Crystal; System; Method; Remark; Desorption energy (E_des) of the etch product [eV]
fluorinated (010)-oriented beta-phase Ga2O3, fluorine areal density 11.6×10¹⁴ cm⁻²; reaction Ga(dmae)2* + F* → Ga vacancy + GaF(dmae)2(g) (dmae = 2-dimethylaminoethoxide) at a top Ga atom (originally bonded to 3 F and 2 O), cell area 1.37 nm²; HSE06-D3(BJ)//r2SCAN+rVV10; "not checked against measurements; a state may be metastable; the surface is metastable, as it has a lower form"; 5.36